Formula  Symmetry  Method  Distance to the next valence band of its spin [eV]
Ni3Fe4(PO4)6  P-1  r2SCAN+U  0.00